Q: What does ωB97M-V/SMD//B3LYP-D4 give for the aqueous-phase reaction SiH2(OH)-Si(SiH3)2GeH3 + HF2⁻ (Si–Si cleavage, SiGe cluster model) (associative attack at 1 molar etchant, with 3 more water molecules included explicitly) (remark: this method missed its lab check)?
A: The electronic energy change from the separated reactants to the first intermediate (adduct) is -37.1 kJ mol⁻¹, the electronic energy of IM2 (bond cleaved, new group attached to the centre) with respect to the isolated reactants is -47.5 kJ mol⁻¹ and the electronic energy of the hydrogen-transfer transition state (TS3) referenced to the infinitely separated reactants is -17.3 kJ mol⁻¹.

Task: estimate the r2SCAN result for the recoil ejection of H2O from the surface of low-cristobalite SiO2(101) with F at 4.9 per nm² and 1.2 per nm² of added HF (non-covalently held H2O, kicked as one body along the outward surface normal, O depth 0.46 Å from the topmost atom, 1.63 nm² cell, 0 K) (remark: not checked against measurements).
Answer: energy required to fully detach neutral H2O without re-optimisation of either fragment 0.27 eV

Q: What does transition-state theory on r2SCAN+rVV10 with PBEsol's prefactor give for a single Hf adatom at a B step (with a triangular microfacet) of Rh(111) (remark: this method missed its lab check on barriers; the slab's magnetism may be an artefact; the prefactor is assumed, and may be tenfold off)?
A: The exchange-mediated step-descent rate per path, 25 °C is 1.3e+08 s⁻¹, the exchange-mediated step-descent rate per path, 100 °C is 9e+08 s⁻¹, the exchange-mediated step-descent rate per path, 250 °C is 7.9e+09 s⁻¹ and the exchange-mediated step-descent rate per path, 400 °C is 2.6e+10 s⁻¹.

Q: What does optB86b-vdW on r2SCAN geometries give for vacancy-mediated lithium diffusion in AlMo3 in Pm-3n (replacing molybdenum, with a molybdenum-site vacancy as its partner) (remark: the same calculation in r2SCAN missed its lab check; an upper bound)?
A: The activation energy of diffusion at a fixed vacancy concentration is 2.54 eV.

Q: What does DD-r2SCAN give for C on O's site in alpha-Al2O3 in R-3c (net spin 1 μB at charge -1 and 0 μB at charge -2, in a metastable form at charge -1) (remark: such values missed their lab check)?
A: The vertical emission energy for radiative capture of an electron by the defect in charge state -1 is 3.24 eV, the vertical absorption energy for exciting an electron from the defect at charge -2 to the conduction band is 6.21 eV, the vertical photoluminescence energy for hole capture at charge -2 is 3.94 eV and the vertical optical transition energy for hole ionization at q = -1 is 6.91 eV.

Q: What does r2SCAN ΔSCF on r2SCAN+rVV10 geometries give for a surface Hf atom (bonded to 5 O, and to Cl of the adsorbate; 0.9 Å below the adsorbate-free surface's top heavy atom; one of 2 alike) beside intact adsorbed AlCl3 on clean m-HfO2(001) (areal coverage of 0.95 per square nanometer) (remark: its lab check passed, but had no case like this; the surface is metastable, as it has a lower form; its calibration, in a metal, may not carry over; at best metastable, as a reacted form is lower; less sure for a transition metal in a compound)?
A: The Hf 4f7/2 BE (vs. E_vac of the adsorbate-free surface, one-point calibration to experiment) is 22.27 eV.

Q: What does RPBE//r2SCAN+rVV10 give for the removal of one surface atom as SiF4(g) on OH-covered Si(111), one OH per surface Si, after OH→F exchange of 7.8 groups per nm² (1.15 nm² surface cell) (remark: not checked against measurements; an upper bound)?
A: The energy of removal at the most favourable site found, using surface ligands where any are needed is 3.88 eV.

Q: What does RPBE//rev-vdW-DF2 give for the reaction HCOOH* → HCOO* + H* on Ru(0001) precovered with 9.8 O per nm² (1.02 nm² cell) (remark: any barrier to entering the layer is left out)?
A: The TS energy vs. gas-phase reactant is 0.68 eV.

Q: What does ωB97M-V//r2SCAN+rVV10 give for the ligand transfer F* + HfCl4 → Cl* + HfFCl3, which hands Cl to a top Li atom (originally bonded to 5 F) on LiF(100) surface (1.18 nm² surface cell) (remark: not checked against measurements)?
A: The adsorption energy before reaction (negative if bound) is -1.01 eV and the net reaction energy including product desorption, relative to the separated reactants is 0.06 eV.

Task: estimate the rev-vdW-DF2 result for the band of the bend of CH bonded to two C and Co (the 2nd highest in wavenumber of 6 such; one mode per cell) at the reacting site after the step CoCp(CO)2 → Co(C5H5)(CO)* + CO* on clean (111) surface of iridium (cell area 1.0 nm²) (remark: not checked against measurements; the product may have lower forms).
Answer: out-of-plane IR intensity per cell 0.0 km/mol

Task: estimate the LAK ΔSCF on r2SCAN geometries result for a Ga atom (neighbours O at 1.95, 1.95, 1.96 and 1.99 Å; H at 1.69 Å; nearest metal Ga at 2.67 Å; 1.69 Å from the defect) at an O vacancy with one H 2.0 Å away (charge -1; as H on metal; the missing O was bonded to 2 Ga and 2 Zn; the metals nearest to the vacant site are Ga at 1.5 Å, Zn at 1.6 Å, Ga at 2.0 Å, Zn at 2.7 Å and Zn at 2.8 Å) in a-GaZnO (Ga:Zn = 2:1) (remark: not checked against measurements; a learned potential made the glass; metals trap two of the electrons; without the cell's charged background, about 0.2 eV higher per unit of positive charge).
Answer: ΔBE(Ga 2p) relative to the Ga mean in the defect-free film -0.44 eV

Q: What does r2SCAN+rVV10 give for Ca/Ta co-doped tetragonal Hf0.5Zr0.5O2 (P42/nmc) with 6.25% Ca and 12.5% Ta on the cation sites (stress-free, Hf13Zr13Ta4Ca2O64 SQS supercell, one configuration) (remark: not checked against measurements; the tetragonal cell is distorted, and is tetragonal only on average)?
A: The smallest of the three pseudocubic lattice parameters is 5.069 Å, the intermediate-length cell edge in the pseudocubic setting is 5.087 Å and the maximum pseudocubic lattice parameter is 5.275 Å.

Task: estimate the r2SCAN result for near-interfacial V_O defect with one N atom added, a-Al2O3 on a-InGaZnO4 (in the amorphous Al2O3, 0.4 Å away from interface 2) (remark: one site in one model; the glass itself may hold the carrier; includes a wider rearrangement of the stack; an unsure charge correction; the same calculation in HSE06 missed its lab check).
Answer: Et − Ev (+5/+4), a-InGaZnO4 0.34 eV

Task: estimate the r2SCAN + T-matrix and Boltzmann transport result for an interstitial nitrogen atom in β-gallia in C2/m (charge q = 0, spin moment 1 μB, n_def = 1×10²⁰ cm⁻³, orientationally averaged) (remark: this method missed its lab check; leaves out scattering by the defect's spin or reorientation).
Answer: lattice thermal conductivity κL at 300 K for a boundary mean free path of 20 nm 5.54 W m⁻¹ K⁻¹, lattice thermal conductivity κL at 300 K for a boundary mean free path of 100 nm 8.90 W m⁻¹ K⁻¹ and lattice thermal conductivity κL at 300 K for a boundary mean free path of 1000 nm 13.6 W m⁻¹ K⁻¹

Q: What does rev-vdW-DF2 give for 4L GaSe (AbbA/CaaC/AbbA/BccB) (site order: bottom to top, uppercase = anion) (remark: not checked against measurements; sensitive to the choice of valence shells)?
A: The interlayer E_bind (per interface) is 15.64 meV/Å².

Q: What does LAK on r2SCAN geometries give for an O atom (bonded to 1 Ga and 2 Zn at 1.83 to 1.96 Å) in a-GaZnO (Ga:Zn = 1:5) (defect-free, melt-quenched sample 5) (remark: such values missed their lab check; a learned potential made the glass)?
A: The ¹⁷O C_Q is 4.40 MHz.

Task: estimate the HSE06 result for substitutional ruthenium on the aluminum site in aluminium nitride (charge 0, spin 1/2, about C1 symmetry, nucleus: Ru with 4 N at 2.01 to 2.10 Å, part of the defect and with the most spin) (remark: transition-metal guests' couplings missed their lab check; the orbital term is left out, and may be large).
Answer: isotropic HFCC of ¹⁰¹Ru 52.6 MHz and axial HFC constant b for Ru-101 (A_parallel = a + 2b) 28.5 MHz

Q: What does DD-PBE0 on HSE06 geometries give for substitutional tantalum on the zirconium site paired with substitutional scandium on the zirconium site in monoclinic zirconium oxide in P21/c (charge -1, spin 1/2, about C1 symmetry, nucleus: Zr with 7 O at 2.05 to 2.28 Å, 3.45 Å from the atom with the most spin) (remark: hardly checked against measurements for such a metal; the isotropic part lacks core polarization)?
A: The Zr-91 spin-dipolar hyperfine constant A_dip (A∥ = A_iso + 2A_dip) is 0.60 MHz.

Q: What does HSE06 ΔSCF on r2SCAN geometries give for substitutional vanadium on the silicon site paired with antisite carbon on the silicon sublattice in 4H-carborundum (4H polytype, charge +1, on the Si site with 4 C at 1.88 to 1.89 Å and the Si site with 4 C at 1.89 to 1.90 Å, atom: Si with 4 C at 1.87 to 1.92 Å, 3.0 Å from the defect) (remark: such values missed their lab check; the frozen core may make Si's shifts 10 to 20% too large)?
A: The ΔEB(Si 2p) relative to the same site in the perfect lattice is 0.49 eV and the Si 2p BE shift referenced to the mean over Si sites in the pristine host is 0.47 eV.

Q: What does ωB97M-V/SMD//B3LYP-D4 give for Si(SiH3)2F-H + H2O (aqueous Si–H cleavage, H3PO4-assisted, Si cluster model) (associative attack at 1 molar etchant, with 3 more water molecules included explicitly) (remark: this method missed its lab check)?
A: The electronic energy change from the isolated reactants to the product complex is -82.0 kJ mol⁻¹.

Q: What does LAK with a full core hole on r2SCAN geometries give for an O atom (of a hydroxyl; neighbours Ga at 1.85 Å (which has 4 O), In at 2.12 Å (6 O); H at 1.019 Å; 1.02 Å from the defect) at interstitial H (charge +1; as a hydroxyl; nearest metals Ga at 2.4 Å, Ga at 2.5 Å, In at 2.5 Å, Ga at 2.7 Å and Ga at 3.3 Å) in a-InGaO (In:Ga = 1:5) (1 eV line broadening, absolute energy scale set by the measured peak of ZnO) (remark: not checked against measurements; a learned potential made the glass)?
A: The O K-edge XAS peak cross-section (1st of 2 peaks) is 1.59 Mb and the absolute height of the 2nd of 2 peaks in the oxygen K-edge absorption spectrum is 0.43 Mb.

Task: estimate the PBEsol on HSE06 geometries result for Ta on Hf's site in HfZrO4 in Pc (polar orthorhombic phase, Hf and Zr in alternate (001) planes, charge -2, spin 1/2, about C1 symmetry, nucleus: Ta with 6 O at 2.06 to 2.36 Å, part of the defect and with the most spin) (remark: transition-metal guests' couplings missed their lab check; this charge is never the stable one; much of the isotropic part may be the PAW potential's error; the PAW potential made test molecules' isotropic parts too large; the orbital term is left out, and may be large; the isotropic part lacks core polarization).
Answer: isotropic hyperfine coupling constant of ¹⁸¹Ta -64.4 MHz

Q: What does r2SCAN+rVV10//rev-vdW-DF2 give for a cyclopentadienyl adlayer on Al-terminated NiAl(100) (surface cell area 1.49 nm²) (remark: not checked against measurements; a forced packing, past saturation)?
A: The average formation energy per adsorbed species at 5.4 per square nanometre, relative to CH4 and H2 in the gas phase is 5.95 eV.

Task: estimate the HSE06 result for substitutional manganese on the tin site in cassiterite (stannic oxide) (charge -1, spin 2, about C2h symmetry, nucleus: O with 2 Sn at 2.00 to 2.01 Å and 1 Mn at 2.12 Å, 2.12 Å from the atom with the most spin, mean of 2 alike).
Answer: PAW-sphere p spin population of the atom 0.031 electrons